Within DFT (r2SCAN), Ru3CuAl4 intermetallic (Pmmm, no. 47) is found to have a ΔH_f of -0.70 eV/atom.